DFT results

DFT-r2SCAN run on TiScU2Si2 in P4/nmm finished: density ρ = 9.34 g/cc, energy of cohesion = 5.33 eV atom⁻¹, Fermi-level density of states = 0.62 per eV per atom
DFT-r2SCAN run on PbSO3 in P21/m finished: density ρ = 6.47 g/cc, E_hull (compound itself excluded from the hull) = 100 meV/atom, energy of cohesion = 4.25 eV atom⁻¹; vs experimental value: density 6.37 g/cm³ (scotlandite, measured specific gravity)
DFT-r2SCAN run on Ca4Sb2BrCl in I-4m2 finished: density ρ = 3.51 g/cc
DFT-r2SCAN run on PbPt4P in P4/nmm finished: density ρ = 16.22 g/cc, energy of cohesion = 5.12 eV atom⁻¹, Fermi-level density of states = 0.428 per eV per atom
r2SCAN+rVV10 run on RhBO3 in R-3c finished: density ρ = 6.01 g/cc, E_hull (compound itself excluded from the hull) = -40 meV/atom, energy of cohesion = 5.94 eV atom⁻¹
DFT-r2SCAN run on Pt2Gd3Ca2Sb in I-42m finished: density ρ = 8.25 g/cc, E_hull (compound itself excluded from the hull) = 78 meV/atom, energy of cohesion = 4.76 eV atom⁻¹, Fermi-level density of states = 0.60 per eV per atom
r2SCAN+rVV10 run on OsLi2O5 in C2 finished: density ρ = 5.18 g/cc, E_hull (compound itself excluded from the hull) = 66 meV/atom, energy of cohesion = 4.71 eV atom⁻¹
r2SCAN+rVV10 run on SrPb(OH)4 in P2 finished: density ρ = 5.01 g/cc, E_hull (compound itself excluded from the hull) = 56 meV/atom, energy of cohesion = 4.10 eV atom⁻¹
r2SCAN+rVV10 run on AlAg2Sc in Fm-3m finished: density ρ = 6.85 g/cc, E_hull (compound itself excluded from the hull) = -9 meV/atom, energy of cohesion = 3.90 eV atom⁻¹, Fermi-level density of states = 0.37 per eV per atom
DFT-r2SCAN run on Mg8B5N10I in Imma finished: density ρ = 2.42 g/cc, E_hull (compound itself excluded from the hull) = 13 meV/atom, energy of cohesion = 5.03 eV atom⁻¹
HSE06+D3 run on UHg3Cl12 in P-31m finished: density ρ = 4.73 g/cc, E_hull (compound itself excluded from the hull) = 33 meV/atom
r2SCAN+rVV10 run on LaB2N3 in P63/mcm finished: density ρ = 4.88 g/cc, E_hull (compound itself excluded from the hull) = 41 meV/atom, energy of cohesion = 6.71 eV atom⁻¹